DFT results

PbLa2I2 (space group R-3m), +1% (001) biaxial strain by HLE17 => median photon energy of the optical transitions 1.220 eV
SiBr4 (silicon tetrabromide) (space group C2/c) by r2SCAN+rVV10 => median photon energy of the optical transitions 9.568 eV
TiBa2GeO6 (space group P4/mmm), in the Ba2ZrGeO6 lattice by PBEsol => median photon energy of the optical transitions 6.454 eV
HfCdF6 (space group Fm-3m) by mTASK => median photon energy of the optical transitions 16.04 eV
ordered Sn0.5Ge0.5Se2 (space group P-42c) by revTPSS => median photon energy of the optical transitions 4.473 eV
Ba3V2O8 (barium orthovanadate) (space group R-3m) by LAK => median photon energy of the optical transitions 7.961 eV
Ca2Si3O8 (space group C2/m), +1% biaxial strain in the (001) plane, other dimensions held by PBEsol => median photon energy of the optical transitions 11.59 eV, strain energy Es 1.873 meV/atom, avg. in-plane stress (+ = tension) 3.327 GPa
Bi2CaGeO6 (space group R3), in the CaBi2NbO6 lattice by r2SCAN => median photon energy of the optical transitions 6.211 eV
SnSr3F2 (space group Cmcm), at 1 gigapascals by PBEsol => median photon energy of the optical transitions 2.116 eV
Ca2Ga2O5 (space group Ima2), +2.4% uniaxial strain along [010] by r2SCAN => median photon energy of the optical transitions 9.559 eV, strain energy Es 3.674 meV/atom, uniaxial stress (+ tensile, − compressive) 4.192 GPa
Al2SSeTe (space group P1), P1 configuration, 52% heteroatomic pairs by r2SCAN => median photon energy of the optical transitions 5.851 eV, E − E(Cm ordering) -12.09 meV/atom
AuCl3 (gold(III) chloride) (space group P2_1/c) by r2SCAN+D3(BJ) => median photon energy of the optical transitions 4.522 eV
POCl3 (space group Pmn2_1), at 4.5 gigapascals by mBJ => median photon energy of the optical transitions 11.95 eV
Mg2C3 (magnesium sesquicarbide) (space group Pnnm), at 3 gigapascals by PBEsol => median photon energy of the optical transitions 4.661 eV
SiS2 (silicon disulfide) (space group P-3m1), in the SiSe2 lattice by rev-vdW-DF2 => median photon energy of the optical transitions 5.626 eV
MgLu2HfO6 (space group R3) by MS0 => median photon energy of the optical transitions 9.944 eV
NbGaF8 (space group Amm2), in the InNbF8 lattice by TASK => median photon energy of the optical transitions 11.49 eV
CHN (space group I4mm), at 2 gigapascals by r2SCAN => median photon energy of the optical transitions 9.550 eV
CuLaSe2 (space group P6_3/mmc) by PBEsol => median photon energy of the optical transitions 4.810 eV
Ag2Li2TiS4 (space group I-42m), +2% uniaxial strain along [001] by r2SCAN => median photon energy of the optical transitions 4.542 eV, strain energy Es 0.679 meV/atom, uniaxial stress (+ tensile, − compressive) 0.582 GPa
ordered Cs0.5K0.5CaSb (space group P4mm) by HSE06+BSE => median photon energy of the optical transitions 3.337 eV
cubic inverse perovskite Ca3GeO, +2% (001) biaxial strain by HSE06 (remark: doubtful) => median photon energy of the optical transitions 3.464 eV
AlAsSiS (space group P3m1), +0.5% biaxial strain in the (0001) plane by HSE06+BSE => median photon energy of the optical transitions 4.753 eV
Na2Se5 (space group C2/m), sheared by +0.75% between the [001] and [010] axes by PBEsol => median photon energy of the optical transitions 1.975 eV, strain energy Es 0.020 meV/atom, τ_shear 0.038 GPa